rVV10 run on rhombohedral tantalum disulphide (TaS2) in R-3m, no. 166, -1.6% (0001) biaxial strain finished: average DOS within approximately ±0.2 eV of the Fermi level = 0.496 states/eV per atom, average Fermi velocity = 5.241 10⁵ m/s, energy relative to the unstrained structure = 6.028 meV per atom, mean in-plane stress (negative in compression) = -3.076 GPa